Co(0001) (clean surface), surface Co atom (bonded to H and 9 Co; level with the adsorbate-free surface's top heavy atom; one of 3 alike) beside reacted EtSH (split into C2H5S (on Co) and H (on Co)), 1.19 nm⁻² coverage by r2SCAN ΔSCF on r2SCAN+rVV10 geometries (remark: its lab check passed, but had no case like this; other products may be lower; about the mean of a spin-split line) => core-level Co 2p3/2 binding-energy shift (relative to the substrate's own line) -0.10 eV, initial-state part of the Co 2p3/2 shift (relative to the substrate's own line) -0.10 eV, final-state (screening) part of the Co 2p3/2 shift (relative to the substrate's own line) 0.00 eV